Task: estimate the mBEEF result for MoMn2Si in Fm-3m, #225.
Answer: D(E) averaged from about 0.2 eV below to about 0.2 eV above E_F 0.449 states/eV per atom and average Fermi velocity 2.122 10⁵ m/s

Task: estimate the r²SCAN result for YAg2Ga2 in I4/mmm, #139.
Answer: D(E) averaged from about 0.2 eV below to about 0.2 eV above E_F 0.477 states/eV per atom

Task: estimate the MN15-L result for Nb2Cu in Fmmm, #69.
Answer: D(E) averaged from about 0.2 eV below to about 0.2 eV above E_F 0.600 states/eV per atom and average Fermi velocity 5.282 10⁵ m/s

Q: What does HSE06 give for Mn2FeSi in F-43m, #216 (remark: not the ground state)?
A: The D(E) averaged from about 0.2 eV below to about 0.2 eV above E_F is 0.511 states/eV per atom, the electron spin polarization in an energy window around E_F is -57.65 % and the maximum spin magnetic moment on a single atom is 4.061 Bohr magnetons.

Q: What does HISS give for KAu2P2 in I4/mmm (on the lattice of KRh2P2)?
A: The D(E) averaged from about 0.2 eV below to about 0.2 eV above E_F is 0.444 states/eV per atom.

Q: What does HSE06 give for SnCuS2 in Pmna, #53?
A: The D(E) averaged from about 0.2 eV below to about 0.2 eV above E_F is 0.349 states/eV per atom.

Task: estimate the PBEsol result for W3VC2N2 in R-3m, #166.
Answer: D(E) averaged from about 0.2 eV below to about 0.2 eV above E_F 0.595 states/eV per atom, G_H 139.7 GPa, VRH Young's modulus 372.4 GPa, C11 550.4 GPa, C12 245.3 GPa and C13 315.6 GPa

Task: estimate the rMS-RPBEl result for FeMn3B2 in Fmm2, #42 (+2% biaxial strain in the (001) plane).
Answer: D(E) averaged from about 0.2 eV below to about 0.2 eV above E_F 1.112 states/eV per atom, strain energy E_s 8.596 meV atom⁻¹ and mean in-plane stress (negative in compression) 6.624 GPa

Q: What does r²SCAN+D3(BJ)-ATM give for NbBSe in R-3m, #166?
A: The D(E) averaged from about 0.2 eV below to about 0.2 eV above E_F is 0.204 states/eV per atom.

Q: What does PBEsol give for HfPt2 in I4/mmm, #139?
A: The D(E) averaged from about 0.2 eV below to about 0.2 eV above E_F is 0.583 states/eV per atom, the average Fermi velocity is 4.211 10⁵ m/s, the G_H is 44.42 GPa, the VRH Young's modulus is 124.7 GPa and the Hill-averaged Poisson ratio is 0.404.

Task: estimate the HSE06 result for rock-salt chromium monocarbide.
Answer: D(E) averaged from about 0.2 eV below to about 0.2 eV above E_F 0.153 states/eV per atom, electron spin polarization in an energy window around E_F 62.15 % and maximum spin magnetic moment on a single atom 2.317 Bohr magnetons

Q: What does r²SCAN give for SrMgZn2 in R-3m, #166 (on the lattice of SrMgCu2)?
A: The D(E) averaged from about 0.2 eV below to about 0.2 eV above E_F is 0.528 states/eV per atom, the average Fermi velocity is 5.719 10⁵ m/s, the ħω_p (directional average) is 5.413 eV, the unscreened plasma energy in the basal plane is 6.000 eV, the Drude plasma energy ħω_p along the c axis is 3.990 eV and the direction-averaged resistivity scaling figure of merit (ρ_0λ) is 12.42 10⁻¹⁶ Ω m².